DFT (PBEsol) gives Ni₃Pt₄Fe₇ (Pm, monoclinic) an energy of formation of -0.14 eV/atom.
rVV10 predicts that CrFeRh2 (Pmmm) (remark: doubtful) has a density of states within about 0.4 eV of the Fermi level of 1.081 states/eV per atom, a spin polarisation near the Fermi level of -10.21 % and a largest spin moment on one atom of 2.493 μB.
rVV10 gives ZnPbSe2 (P4mm) (at 2 GPa) a volume of 25.5 Å³/atom.
DFT (PBEsol) predicts that ordered Mg₀.₇₅Hg₀.₂₅Te (P-43m, cubic) (2 GPa) (remark: doubtful) has a lattice constant a of 6.356 Å.
PW91 gives willemite-II silicon nitride (I-43d, cubic) (-0.5% (001) biaxial strain) an energy relative to the unstrained cell of 0.592 meV/atom and a mean in-plane stress, positive in tension of -1.839 GPa.
DFT (PBEsol) predicts that ordered Ta₀.₂Nb₀.₈C (C2/m, monoclinic) has a volume of 11.0 Å³/atom.
GFN1-xTB (tight binding) gives Ag₃IBr₂ (P-3m1, trigonal) a theoretical smallest direct gap of 1.893 eV.
DFT-LDA predicts that CoNiSi4 (R-3m) (+2% biaxial strain in the (10-10) plane, other dimensions held) has a density of states within about 0.4 eV of the Fermi level of 0.234 states/eV per atom.
EAM (force field) gives ordered W₀.₆₂₅Mo₀.₃₇₅ (P2, monoclinic) (applied [001]–[010] shear of +3.38%) an energy relative to the unstrained cell of 8.015 meV/atom and a shear stress of 4.806 GPa.
MACE-MPA-0 (machine-learned potential) predicts that In₂CuNi₃ (P-6m2, hexagonal) has a volume of 14.4 Å³/atom.
mBJ predicts that SnCdCa₂Cl₈ (P4mm, tetragonal) (4.5 GPa) has a theoretical band gap of 3.02 eV.
rev-vdW-DF2 gives HfZrSi2O8 (Amm2) (at 3 GPa) a theoretical smallest direct gap of 2.985 eV.